{"compound": "Rb₄KH₅ (rubidium potassium hydride)", "space_group": "R3̄m", "system": "neutral K self-interstitial, 40-atom supercell", "method": "PBEsol", "computed widest band gap in the vicinity of the Fermi level [eV]": 2.705, "computed energy gap between occupied and unoccupied states [eV]": 0.000}